Simulation summary

## perovskite BaZrO$_3$ with 2 substitutional Nd_Ba and 1 V_Ba in 8 formula units, lowest-energy supercell configuration found, free of stress, orthorhombic Pmm2, pseudocubic cell edges a ≤ b ≤ c
r2SCAN+rVV10 results
remark: this method missed its lab check; the cell is polar, so this may be a frozen ferroelectric's response
soft-mode frequency along a: 84 cm-1
soft-mode frequency along b: 229 cm-1
soft-mode frequency along c: 48 cm-1
soft-mode share of the ionic permittivity along a: 0.11
soft-mode share of the ionic permittivity along b: 0.20
soft-mode share of the ionic permittivity along c: 0.20

## gaseous Ge(OH)(iPr-amd), name: (N,N'-diisopropylacetamidinato)(hydroxo)germanium
r2SCAN-D4//ωB97X-D3(BJ) results
remark: not checked against measurements
vertical ionization energy: 7.59 eV
adiabatic ionization energy: 7.16 eV

## bare a-HfO$_2$, surface O atom (bonded to H and 2 Hf; donating an H bond to O; 0.2 Å above the adsorbate-free surface's top heavy atom) beside reacted acetylacetone (enol) (split into C5H7O2 (on Hf) and H (on O)), adsorbed at a surface density of 0.84 × 10¹⁴ per cm²
r2SCAN ΔSCF on r2SCAN+rVV10 geometries results
remark: its lab check passed, but had no case like this; one small patch, and a learned potential made the glass; other products may be lower
core-level O 1s binding energy (from the vacuum level of the adsorbate-free surface, calibrated to one measured line): 537.50 eV
core-level O 1s binding-energy shift (relative to the substrate's own line): 1.90 eV
initial-state part of the O 1s shift (relative to the substrate's own line): 0.89 eV
final-state (screening) part of the O 1s shift (relative to the substrate's own line): 1.01 eV

## Ru(acac)2(CO)$_2$(ads) → Ru(acac)2(CO)(ads) + CO(ads) on H-precovered Ru(10$\bar{1}$5) (8.9 H/nm²), 1.69 nm² cell, acac: acetylacetonate
rev-vdW-DF2 results
remark: this method missed its lab check on clean surfaces' barriers
activation barrier from the adsorbed reactant: 0.05 eV

## As vacancy with added F near the interface of Al$_2$O$_3$ on cation-terminated In$_{0.5}$Ga$_{0.5}$As(001), In$_{0.5}$Ga$_{0.5}$As side, 2.0 Å from interface 1, i.e. the upper (001) face of In$_{0.5}$Ga$_{0.5}$As with cation termination meeting Al$_2$O$_3$
r2SCAN results
remark: one site in one model; a metastable level in HSE06; its depth differs with its charge; the same calculation in HSE06 missed its lab check
transition level above valence band of In0.5Ga0.5As (+2/+1): 0.12 eV

## (001)-oriented polar orthorhombic Hf$_{0.5}$Zr$_{0.5}$O$_2$ (space group Pca2_1) between short-circuited (110)-oriented molybdenum electrodes, 8 cation planes thick, ordered alloy, bcc Mo strained to fit the film, single domain, polarization counted from cubic fluorite, with In in place of all the outermost cations and 1/2 O removed for each outermost cation at its top interface, polarized toward the top interface
PBEsol on r2SCAN+rVV10 geometries results
remark: not checked against measurements; an interface reacted
out-of-plane electric field in the film (negative if it opposes the polarization): 3.2 MV/cm

## amorphous InGaZnO_x (In/Ga/Zn molar ratio 2/3/1), In atom (with a share of the trapped electrons; neighbours O at 2.18, 2.18 and 2.45 Å; nearest metal Zn at 2.77 Å; 3.02 Å from the defect) at interstitial H (charge -1; as a hydroxyl; nearest metals Zn at 2.3 Å, Ga at 2.5 Å, In at 2.7 Å, In at 3.0 Å and Ga at 3.1 Å)
r2SCAN ΔSCF results
remark: not checked against measurements; a learned potential made the glass; it may ionize in a larger cell; metals trap two of the electrons, and in HSE06 such forms are almost never as stable as charge +1; includes a lasting rearrangement of the glass; without the cell's charged background, about 0.2 eV higher per unit of positive charge
core-level In 3d binding-energy shift (relative to its element's mean in the defect-free film): -0.86 eV

## freestanding Hf$_{0.5}$Zr$_{0.5}$O$_2$ membrane with (111) faces and 10 cation layers, derived from the polar oIII polymorph (Pca2_1), polar axis along c, alternating Hf and Zr planes, 1 OH⁻ adsorbed on the positive surface and 1 H⁺ on the negative surface per 45 Å² cell
r2SCAN+rVV10 results
remark: not checked against measurements
mean bond length of O bound to 2 cations (at the polarization's positive face): 2.02 Å
mean Bader charge of O bound to 2 cations (at the polarization's positive face): -1.28 e
mean bond length of O bound to 3 cations (at the polarization's positive face): 2.18 Å
mean Bader charge of O bound to 3 cations (at the polarization's positive face): -1.33 e
mean bond length of O bound to 4 cations (at the polarization's positive face): 2.19 Å
mean Bader charge of O bound to 4 cations (at the polarization's positive face): -1.35 e

## Al$_2$O$_3$/Ge(001), O atom (bonded to 2 Al at 1.82 to 1.88 Å and 1 Ge at 1.86 Å; 2.0 Å from the defect's centre; 1.7 Å into the amorphous Al2O3 from the interface) at a Ge dangling bond (backed by three Ge) with added F (charge 0; 0.1 Å into the amorphous Al2O3 from the interface) in a stack
PBEsol ΔSCF on HSE06 geometries results
remark: atoms' shifts narrowly missed their lab check; one small model of the interface; includes a wider rearrangement of the stack
core-level O 1s binding-energy shift (relative to the mean line inside the amorphous Al2O3 without the defect): -0.22 eV
initial-state part of the O 1s shift (relative to the mean line inside the amorphous Al2O3 without the defect): 0.73 eV
final-state (screening) part of the O 1s shift (relative to the mean line inside the amorphous Al2O3 without the defect): -0.95 eV

## GaAs (F$\bar{4}$3m), Mg substituting for Ga at the As-core vacancy-type Frank partial dislocation, b = 1/3⟨111⟩, ξ = ⟨110⟩, SF plane (111), best core geometry from the search, supercell length 16.0 Å per defect along the line
r2SCAN results
distance from Mg to its nearest atom (in the bulk, charge -1): 2.54 Å
Löwdin charge of Mg (in the bulk, charge -1): 1.43 e

## theta-Al$_2$O$_3$, complex formed by a substitutional Hf impurity at the Al site and a H interstitial defect, charge -1, spin 1/2, on the Al site with 6 O at a mean 1.93 Å, about Cs symmetry, nucleus: O with 3 Al at 1.77 to 1.82 Å, 3.48 Å from the atom with the most spin
HSE06 results
net p spin on the atom (in its PAW sphere): 0.035 electrons

## OsAl (Pm$\bar{3}$m), freestanding [100]-oriented nanowire, 1.47 nm in diameter,, modeled as a periodic Al$_{19}$Os$_{19}$ cell of 38 atoms
RPBE on rescaled r2SCAN geometries results
remark: not checked against measurements
excess energy over the bulk crystal (0 K): 0.575 eV/atom
excess energy per nominal surface area (0 K): 2.46 J/m²

## OH-terminated anatase TiO$_2$(001) (4.7 terminal OH nm⁻²), surface Ti atom (bonded to 4 O, and to O of the adsorbate; 1.5 Å below the adsorbate-free surface's top heavy atom) beside reacted MeCHO (turned into C2H5O2 (with OH from the slab, on Ti)), adsorbed at a surface density of 0.78 × 10¹⁴ per cm²
PBEsol ΔSCF on r2SCAN+rVV10 geometries results
remark: the real surface's full reconstruction is left out; other products may be lower; less sure for a transition metal in a compound
core-level Ti 2p3/2 binding-energy shift (relative to the substrate's own line): -0.35 eV

## H in place of one Ti atom 4.5 Å below the Ti(0001) surface, H sits at the side of the vacancy, whose formation is included
rev-vdW-DF2 results
remark: this method missed its lab check on pure metals; magnetic, but relaxed without spin
substitution energy (H taken from gaseous ½ H2, Ti returned to solid Ti): 1.31 eV

## one bromine atom on suspended defect-free monolayer 1H-WSe$_2$, in the landing configuration
rev-vdW-DF2 on r2SCAN+rVV10 geometries results
net spin moment: 1 μB

## amorphous InGaZnO_x (In/Ga/Zn molar ratio 2/1/1), In atom (bonded to 5 O; 3.31 Å from the defect) at an O vacancy with one H 2.3 Å away (charge -1; as H on metal; the missing O was bonded to 1 In, 1 Ga and 1 Zn; the metals nearest to the vacant site are Ga at 1.6 Å, In at 1.8 Å, Zn at 2.6 Å, Zn at 2.9 Å and Ga at 3.4 Å)
HSE06 on r2SCAN geometries results
remark: such values missed their lab check, which had only other elements; a learned potential made the glass; metals trap two of the electrons, and in HSE06 such forms are almost never as stable as charge +1
quadrupole coupling C_Q of ¹¹⁵In: 295 MHz

## SiO$_2$ on Si(001), model 2, Si dangling bond (backed by three Si, a model of the Pb1 centre) near the interface, 1.1 Å into the Si from interface 2, total charge 0, reaction: Si• + H2 → Si-H + H
HSE06 results
remark: one path at one site in one model; this method missed its lab check
reaction energy from separated reactants to separated products: 1.23 eV

## amorphous In-Zn mixed oxide with a molar In-to-Zn ratio of 5:1, In atom (bonded to 6 O at 2.12 to 2.29 Å), pristine, quenched model 4
HSE06 on r2SCAN geometries results
remark: such values missed their lab check, which had only other elements; a learned potential made the glass
quadrupole coupling C_Q of ¹¹⁵In: 177 MHz

## Ir (Fm$\bar{3}$m), unsupported (111) film with a thickness of 3.11 nm, made, 14 atomic layers thick, top surface covered by an ordered fluorine overlayer at 7.8 atoms nm⁻², T = 300 K, current ∥ [10$\bar{1}$]
RPBE on rescaled r2SCAN geometries results
remark: not checked against measurements
ballistic conductance per width (Fermi level shifted by -0.2 eV): 58.3 G₀/nm
ballistic conductance per width (Fermi level shifted by -0.1 eV): 58.2 G₀/nm
ballistic conductance per width (Fermi level shifted by +0.1 eV): 58.6 G₀/nm
ballistic conductance per width (Fermi level shifted by +0.2 eV): 57.4 G₀/nm

## interstitial W inside the layer of free-standing monolayer WSi$_2$N$_4$
rev-vdW-DF2 results
remark: the same atoms are lower as another defect; not checked against measurements
binding energy of the free neutral atom to the sheet (positive if bound): -1.08 eV

## hydroxylated monoclinic ZrO2(001), with 7.5 bridging OH per nm², after adsorbing 5.6 HF per nm², reaction HF(g) → HF(surface, split or whole), 1.07 nm² cell
RPA@PBEsol//r2SCAN+rVV10 results
remark: not checked against measurements; a lower structure may exist; a rebuilt layer, which a real surface needn't reach
mean reaction energy (from zero up to this coverage): -1.31 eV

## Zn_2 supported on CH$_3$-passivated Si(111), every top-layer Si atom capped by a single CH$_3$, most stable configuration found, no reaction with the surface
HSE06+D3(BJ)//r2SCAN+rVV10 results
remark: the same calculation in r2SCAN+rVV10 missed its lab check
binding energy per atom against isolated adatoms (positive if bound): 0.04 eV
energy to detach one atom as an isolated adatom: 0.08 eV
binding energy per atom against free atoms (positive if bound): 0.24 eV

## P substituting for Ni at the Σ3 (111)[1-10] symmetric tilt grain boundary in fluorite NiSi2, one solute atom per 0.88 nm²
PBEsol results
remark: not checked against measurements; the solute relaxes over 1 Å off that site
segregation energy from a substitutional site in bulk NiSi2 (negative if bound) (most stable site): -1.78 eV

## amorphous In-Ga oxide (In:Ga = 1:5), O atom (neighbours Ga at 1.93 Å (which has 5 O), In at 2.02 Å (4 O), In at 2.11 Å (5 O); 3.42 Å from the defect) at interstitial H (charge -1; as H on metal; nearest metals In at 1.8 Å, In at 2.0 Å, Ga at 2.8 Å, Ga at 2.8 Å and In at 3.2 Å)
r2SCAN ΔSCF results
remark: not checked against measurements; a learned potential made the glass; usually not the lowest form at this charge; includes a lasting rearrangement of the glass; without the cell's charged background, about 0.2 eV higher per unit of positive charge
core-level O 1s binding-energy shift (relative to its element's mean in the defect-free film): -0.59 eV